## Y2FeCo3Si4 in P-4m2, neutral cobalt vacancy (site 3 of 3), 40 atoms per supercell, pure elements as reference
r²SCAN results
formation energy E_f: 1.7 eV

## Sr2Pt3InGe4 in P-4m2, neutral platinum vacancy (5-fold site), 30 atoms per supercell, pure elements as reference
SCAN+rVV10 results
remark: doubtful: it includes the strain energy of another functional's geometry
formation energy E_f: 3.0 eV

## Ti5Te8 in C2/m, neutral titanium vacancy (7-fold site), 26-site supercell, μ_Te at the Te-rich limit
HSE results
remark: doubtful: it includes the strain energy of another functional's geometry
formation energy E_f: -0.1 eV

## Pb5CdSe3Te3 in P1, neutral antisite cadmium on the tellurium sublattice (next to 6 Pb), 24 atoms per supercell, pure elements as reference
GGA-PBEsol results
formation energy E_f: 2.0 eV

## Zr3Cr2N5 in C2/m, neutral zirconium vacancy (site 1 of 2), 30 atoms per supercell, pure elements as reference
PET-OMat-S (machine-learned potential) results
formation energy E_f: 2.2 eV

## ScRh6As4 in P-6m2, neutral rhodium vacancy (4-fold site), 33 atoms per supercell, pure elements as reference
SevenNet-0 (machine-learned potential) results
formation energy E_f: 0.6 eV

## La2Cu3ZnAl4 in P-4m2, neutral Al vacancy (site 3 of 3), 30-atom cell, from the pure elements
r²SCAN results
formation energy E_f: 1.9 eV

## HfZr3NbN5 in R3m, neutral Zr vacancy (site 3 of 3), 30-atom cell, from the pure elements
r²SCAN results
formation energy E_f: 2.5 eV

## ScPdAuAg in I-4m2, neutral antisite gold on the scandium sublattice, 32 atoms per supercell, pure elements as reference
r²SCAN+SOC results
remark: doubtful: it includes the strain energy of another functional's geometry
formation energy E_f: 2.1 eV

## Ti2Sn2SSe7 in P3m1, neutral Se interstitial, 36-atom cell, from the pure elements
r²SCAN+rVV10+SOC results
remark: doubtful: it includes the strain energy of another functional's geometry
formation energy E_f: 1.7 eV

## Ca2Pd3Si in R-3m, neutral Ca-on-Pd antisite, 24-atom cell, from the pure elements
HSE results
remark: doubtful: it includes the strain energy of another functional's geometry
formation energy E_f: 3.1 eV

## CaCoNiGe2 in I-4m2, neutral Ge interstitial, 25-atom cell, from the pure elements
GGA-PBEsol results
formation energy E_f: 2.9 eV

## ordered RhZn2Ge0.5Si0.5 in P-6m2, neutral native germanium interstitial, 32 atoms per supercell, pure elements as reference
PET-OMat-S (machine-learned potential) results
formation energy E_f: 1.6 eV

## RbVN2 in Fd-3m, neutral N vacancy, 32-atom cell, from the pure elements
r²SCAN results
formation energy E_f: 2.8 eV

## Na4FeO3 in Cc, neutral sodium vacancy (site 1 of 4), 32 atoms per supercell, pure elements as reference
optB88-vdW results
remark: doubtful: it includes the strain energy of another functional's geometry
formation energy E_f: 1.6 eV

## Ni9Ge2As in P4/mmm, neutral antisite germanium on the nickel sublattice (site 4 of 4), 48 atoms per supercell, pure elements as reference
LDA results
remark: doubtful: it includes the strain energy of another functional's geometry
formation energy E_f: 1.1 eV